First-principles data

DFT (r2SCAN) gives RhAl (Pm-3m) (in shear on (110) along [001], other stresses relaxed) (remark: past the first instability in r2SCAN) a Rh-Al bond length (most elongated bond of this type) under a shear strain of 21% of 2.929 Å, a Rh-Al bond length (most elongated bond of this type) under a shear strain of 24.5% of 2.998 Å, a Rh-Al bond length (most elongated bond of this type) under a shear strain of 28% of 3.067 Å, a Rh-Al bond length (most elongated bond of this type) under a shear strain of 31.5% of 3.137 Å and a Rh-Al bond length (most elongated bond of this type) under a shear strain of 35% of 3.207 Å.